With r2SCAN, we obtain for the (100) facet of Bi2ZnBa2 in No. 36 (film thickness 7.3 Å) (remark: doubtful: it includes the strain energy of another functional's geometry) a surface formation energy of 0.54 J/m².
With MACE-MPA-0 (machine-learned potential), we obtain for the (110) facet of AuRhMg2 in No. 123 (film thickness 6.9 Å) a surface formation energy of 1.07 J/m².
Calculations on the (100) facet of RhSrGe3 in No. 107 (film thickness 4.4 Å) with PET-OMat-S (machine-learned potential) yield a surface formation energy of 0.75 J/m².
Calculations on the (110) facet of Pd2PtMg3 in No. 123 (film thickness 12.7 Å) with HSE06 (remark: doubtful: it includes the strain energy of another functional's geometry) yield a surface formation energy of 1.33 J/m².
With r2SCAN+SOC, we obtain for the (100) facet of Li2CsSb in No. 59 (film thickness 9.5 Å) (remark: doubtful: it includes the strain energy of another functional's geometry) a surface formation energy of 0.44 J/m².
Calculations on the (001) facet of Ni2PdCo2 in No. 139 (film thickness 8.8 Å) with EAM (force field) yield a surface formation energy of 1.86 J/m².
With HSE06, we obtain for the (010) surface of PdIn2 in Fddd (7.4 Å film) (remark: doubtful: it includes the strain energy of another functional's geometry) a surface formation energy of 0.79 J/m².
With PBEsol+D3(BJ), we obtain for the (110) facet of NaPSe3 in No. 12 (film thickness 12.0 Å) (remark: doubtful: it includes the strain energy of another functional's geometry) a surface formation energy of 0.33 J/m².
With MACE-MPA-0 (machine-learned potential), we obtain for the (11-20) facet of Ag2AuPt in No. 187 (film thickness 8.4 Å) a surface formation energy of 1.07 J/m².
Calculations on the (110) facet of delta-AlLiO2 (film thickness 9.6 Å) with PBEsol+D3(BJ) (remark: doubtful: it includes the strain energy of another functional's geometry) yield a surface formation energy of 2.95 J/m².
With LDA, we obtain for the (100) facet of Ag3W5 in No. 71 (film thickness 8.3 Å) (remark: doubtful: it includes the strain energy of another functional's geometry) a surface formation energy of 2.83 J/m².
With HSEsol, we obtain for the (010) facet of Pb2SeTe in No. 31 (film thickness 12.6 Å) (remark: doubtful: it includes the strain energy of another functional's geometry) a surface formation energy of 0.20 J/m².
Calculations on the (100) facet of Ti2ZrScP2 in No. 107 (film thickness 5.5 Å) with HSE06 (remark: doubtful: it includes the strain energy of another functional's geometry) yield a surface formation energy of 2.05 J/m².
Calculations on the (110) surface of Rh5Ni in P4/mmm (3.8 Å film) with r2SCAN yield a surface formation energy of 2.62 J/m².
With MACE-MPA-0 (machine-learned potential), we obtain for the (110) surface of IrCo2Ga in F-43m (8.2 Å film) a surface formation energy of 1.74 J/m².
With r2SCAN, we obtain for the (11-20) surface of RbMgCrF6 in P312 (5.2 Å film) a surface formation energy of 0.70 J/m².
Calculations on the (10-10) surface of IrNi in R-3m (5.3 Å film) with r2SCAN yield a surface formation energy of 2.63 J/m².
Calculations on the (10-10) facet of ThFr2I6 in No. 164 (film thickness 21.8 Å) with r2SCAN yield a surface formation energy of 0.08 J/m².
With r2SCAN, we obtain for the (100) facet of CuMoTi in No. 129 (film thickness 6.2 Å) a surface formation energy of 2.80 J/m².
With PBEsol, we obtain for the (110) surface of RuRh2Co in P4/mmm (5.6 Å film) a surface formation energy of 3.01 J/m².
Calculations on the (010) surface of Sc6Sb5Se in C2/m (12.2 Å film) with SOGGA (remark: doubtful: it includes the strain energy of another functional's geometry) yield a surface formation energy of 1.22 J/m².
With PET-OMat-S (machine-learned potential), we obtain for the (10-11) facet of Mn2SrF6 in No. 162 (film thickness 10.5 Å) a surface formation energy of 0.42 J/m².
Calculations on the (110) facet of InZnRhZr in No. 216 (film thickness 6.9 Å) with PBEsol yield a surface formation energy of 1.50 J/m².
Calculations on the (10-10) facet of In3AuCa3Ge2 in No. 189 (film thickness 19.0 Å) with optB88-vdW (remark: doubtful: it includes the strain energy of another functional's geometry) yield a surface formation energy of 0.87 J/m².